Task: estimate the transition-state theory on HSE06-D3(BJ)//r2SCAN+rVV10 result for the etch step (*O)2SiF2 + HF(g) + H2O(g) → (*O)SiF3 + *OH + H2O(g) (HF breaking the Si-O back bond, with H2O as the proton's relay; once the site has reacted with 1 HF) on amorphous SiO2 with a surface OH concentration of 4.1 × 10¹⁴ cm⁻² (four-coordinate silicon site, initial bond distances 1.57 and 1.58 Å to fluorine, 1.59 and 1.61 Å to oxygen, 1.45 nm² cell) (remark: r2SCAN+rVV10 missed its lab check on barriers; one patch of a glass that a learned potential made; one site of one small amorphous model; the products lie above the transition state; the surface is metastable, as it has a lower form).
Answer: log10 of the rate constant (s⁻¹) from the adsorbed state at 25 °C 1.2, log10 of the rate constant (s⁻¹) from the adsorbed state at 250 °C 5.4 and log10 of the rate constant (s⁻¹) from the adsorbed state at 600 °C 7.5

Task: estimate the transition-state theory on RPBE//r2SCAN+rVV10 result for the reaction NH3(g) → NH2* + H* (dissociative adsorption; NH2 goes to the Ga atom and H to the N atom) at two bonded surface atoms (bare Ga and bare N) on In0.25Ga0.75N(10-10) clean surface (slab model with a 1.39 nm² lateral cell) (remark: r2SCAN+rVV10 missed its lab check on barriers; one random arrangement of the alloy).
Answer: log10 of the rate constant in s⁻¹ from the adsorbed state at 700 °C 9.7, log10 of the rate constant in s⁻¹ from the adsorbed state at 900 °C 10.3 and log10 of the rate constant in s⁻¹ from the adsorbed state at 1100 °C 10.7